DFT results

* B20 osmium monosilicide(111) surface, outermost layer Os, subsurface 3 Si, from the bulk band edges: r2SCAN meta-GGA E_vac − E_VBM 4.83 eV
* rhombohedral Zn2SeS(11-20) surface (R3m), outermost layer Zn2SeS, subsurface Zn2SeS, from the bulk band edges: HSE06 hybrid DFT E_vac − E_VBM 6.33 eV
* triclinic Rb2LiNbS4(001) surface (P-1), outermost layer Rb, subsurface S, from the bulk band edges: HSE06 hybrid DFT E_vac − E_VBM 4.99 eV
* La5O2NS4 (C2/m), (001) surface, ending in half a plane of S over S and La, from the bulk band edges: HSE06 hybrid DFT E_vac − E_VBM 5.95 eV
* orthorhombic AsPO4(001) surface (Pnma), outermost layer 2 O (out of PO2), subsurface As, P (out of PO2) and O, from the bulk band edges: HSE06 hybrid DFT E_vac − E_VBM 8.44 eV
* CuWO4 (P-1), (001) surface, ending in half a plane of O over WO2, from the bulk band edges: r2SCAN meta-GGA E_vac − E_VBM 7.89 eV
* Y(SeO3)F (P21/m), (001) surface, ending in YF over 2 O, from the bulk band edges: r2SCAN meta-GGA E_vac − E_VBM 6.00 eV
* rhombohedral CaLaPS(10-17) surface (R3m), outermost layer a half-occupied layer of Ca, subsurface S, from the bulk band edges: r²SCAN+rVV10 E_vac − E_VBM 3.87 eV
* orthorhombic Ru2Ge3(100) surface, outermost layer Ge, subsurface Ge and Ru, from the bulk band edges: HSE06 hybrid DFT E_vac − E_VBM 4.72 eV
* orthorhombic Mg4Te3S(100) surface (Pmn21), outermost layer Mg2TeS, subsurface Mg, from the bulk band edges: HSE06 hybrid DFT E_vac − E_VBM 6.26 eV
* orthorhombic scandium(III) selenide (Sc2Se3) (Fddd), (103) surface, outermost layer Sc2Se3, subsurface Sc2Se3, from the bulk band edges: HSE06 hybrid DFT E_vac − E_VBM 5.70 eV
* rhombohedral Mg5Ni3O8(01-12) surface (R-3m), outermost layer Mg3NiO4, subsurface Mg2Ni2O4, from the bulk band edges: HSE06 hybrid DFT E_vac − E_VBM 5.60 eV
* monoclinic Na(H3PO4)(HSO4) (P21), (001) surface, outermost layer O, subsurface Na, from the bulk band edges: r²SCAN+rVV10 E_vac − E_VBM 7.87 eV
* cubic FeSi64(100) surface (P-43m), outermost layer 8 Si, subsurface 8 Si, 8 Si, 8 Si, 8 Si, 8 Si and FeSi8, from the bulk band edges: r2SCAN meta-GGA E_vac − E_VBM 4.91 eV
* orthorhombic Mg2CdTeSe2(100) surface (Cmc21), outermost layer CdTe, subsurface MgSe, from the bulk band edges: HSE06 hybrid DFT E_vac − E_VBM 6.55 eV
* orthorhombic iridium(III) sulfide (Ir2S3) (Pbcn), (100) surface, outermost layer S, subsurface Ir, from the bulk band edges: r2SCAN meta-GGA E_vac − E_VBM 5.30 eV
* orthorhombic distrontium silicide(001) surface (Pnma), outermost layer Sr, subsurface Si, from the bulk band edges: r2SCAN meta-GGA E_vac − E_VBM 2.42 eV
* BaCuTeF (P4/nmm), (100) surface, ending in BaCuTeF over BaCuTeF, from the bulk band edges: r2SCAN meta-GGA E_vac − E_VBM 3.34 eV
* hexagonal molybdenum dinitride (MoN2) (P63/mmc), (10-10) surface, outermost layer Mo, subsurface 4 N, from the bulk band edges: r2SCAN meta-GGA E_vac − E_VBM 4.26 eV
* monoclinic Ba2P6O17(001) surface (P21), outermost layer a half-occupied layer of O, subsurface O, a half-occupied layer of P, O, O, a half-occupied layer of O and O, from the bulk band edges: r2SCAN meta-GGA E_vac − E_VBM 8.66 eV
* diindium pentatelluride(II), (001) surface, outermost layer Te, subsurface Te and In, from the bulk band edges: HSE06 hybrid DFT E_vac − E_VBM 5.29 eV
* tetragonal MgNiO2(001) surface (P4/mmm), outermost layer NiO, subsurface MgO, from the bulk band edges: HSE06 hybrid DFT E_vac − E_VBM 6.17 eV
* orthorhombic Mg2CdZn2Se5(152) surface (Imm2), outermost layer Mg2CdZn2Se5, subsurface Mg2CdZn2Se5, from the bulk band edges: r²SCAN+rVV10 E_vac − E_VBM 5.99 eV
* Ag2GaAlTe4 (I-4), (101) surface, ending in Te over Ga, from the bulk band edges: r²SCAN+rVV10 E_vac − E_VBM 5.28 eV